Calculated properties

| Formula | Space group | Method | per-atom electron population of the occupied Cs(5p) states | Band center ε_5p − E_VBM of occupied Cs states [eV] | per-atom electron population of the occupied S(3p) states | Band center ε_3p − E_VBM of occupied S states [eV] | per-atom electron population of the occupied F(2p) states | Band center ε_2p − E_VBM of occupied F states [eV] |
|---|---|---|---|---|---|---|---|---|
| trigonal Cs₂SF₆ | P-3m1 | DFT-r2SCAN | 6.0 | -6.42 | 1.8 | -7.14 | 5.5 | -3.65 |